{"formula": "CsSi (cesium silicide)", "sg": "I-42m", "xc": "HSE06 hybrid DFT", "calculated Eg (direct) [eV]": 2.05, "bandgap calculated with spin–orbit coupling (SOC) [eV]": 1.80}
{"formula": "NiSnF6 (nickel tin fluoride)", "sg": "R-3", "xc": "r2SCAN meta-GGA", "shear modulus μ [GPa]": 32, "Young modulus [GPa]": 71}
{"formula": "Y2V2O7 (yttrium vanadium oxide)", "sg": "Fd-3m", "xc": "r²SCAN+U", "density [g/cm^3]": 5.20, "energy above the lowest-energy combination of other phases [meV/atom]": 40}
{"formula": "Li4TlBiO6 (lithium thallium bismuth oxide)", "sg": "C2", "xc": "r2SCAN meta-GGA", "density [g/cm^3]": 6.94, "energy above the lowest-energy combination of other phases [meV/atom]": 10, "energy of cohesion [eV per atom]": 3.84}
{"formula": "Ba8Ta14WTcO48", "sg": "P312", "xc": "r²SCAN, with HSE06's ε∞", "max. Gamma-point phonon frequency (incl. LO/TO splitting) [1/cm]": 798}
{"formula": "NiZrTe2", "sg": "Pmna", "case": "(010) surface, slab: large", "xc": "RPBE", "DFT-RPBE adsorption energy E_ads of H [eV]": 0.40, "DFT-RPBE CO adsorption energy [eV]": -0.01, "E_ads(H) − E_ads(CO) (RPBE) [eV]": 0.42}
{"formula": "W26C27 (tungsten carbide)", "sg": "Amm2", "xc": "r2SCAN meta-GGA", "density [g/cm^3]": 15.15, "energy above the lowest-energy combination of other phases [meV/atom]": 99, "energy of cohesion [eV per atom]": 7.86, "DOS at the Fermi level [per eV per atom]": 0.10}
{"formula": "Sm-Lu-Ag-In compound Sm4LuAg8In3", "sg": "Pm-3m", "xc": "r2SCAN meta-GGA", "formation energy per atom [eV per atom]": -0.35}